crystal & symmetry & case & theory & remark & result \\
\hline
molybdic anhydride & - & sheet, under an in-plane biaxial strain of -0.75% & PBEsol & - & average nearest-neighbor distance ⟨d_NN⟩ 1.759 Å; separation of the outermost nuclei along the surface normal 6.330 Å; shortest Mo–neighbor distance in the first coordination shell 1.672 Å \\
PdNiAuAg & No. 8 & - & PBE & - & average DOS within approximately ±0.2 eV of the Fermi level 1.000 states/eV per atom; average electron speed at the Fermi level 2.731 10⁵ m/s; DOS spin polarization near E_F -60.46 %; max. atomic spin moment m_s 0.481 Bohr magnetons \\
Ca2AuN & No. 225 & under an applied pressure of 10 GPa & PBEsol & doubtful: the gap is so narrow that the bands may be inverted & hole effective mass (harmonic mean over directions) 0.214 m_0 \\
MgGa5P4 & No. 160 & - & r2SCAN+rVV10 & doubtful: it includes the strain energy of another functional's geometry & formation enthalpy -0.28 eV per atom \\